Computed values

With DFT-HSE06, we obtain for the neutral boron vacancy in K3BP2 (space group No. 15) (cell size N_atoms = 24) a calculated widest gap near the Fermi level of 0.868 eV, a calculated gap between filled and empty levels of 0.868 eV, a net spin moment of the cell of 1 μB and a largest spin moment on one atom of 0.184 μB. Calculations on a (010)-oriented Ag2CdSiSSe3 surface (space group No. 8) (4.1 Å thick film) with DFT-r2SCAN yield a surface energy of 0.37 J/m². With DFT (LDA), we obtain for the (110) surface of Pb2Sn2S3Se (space group P4mm) (14.7 Å film) a calculated smallest direct gap of 0.564 eV. Calculations on Sb substituting for Si in LiGaSi2O6 (space group C2/c) (1 in 8) with DFT-PBEsol yield a substitution energy of 6.63 eV.